Computed values

According to DFT-r2SCAN, Al₃Re₅ (P4/nmm, No. 129) has a magnetic moment of 0.00 μB/atom.
According to DFT-r2SCAN, GeHfIr₄Sb₃Ti₃ (P-42m, No. 111) has a bulk modulus of 171 GPa.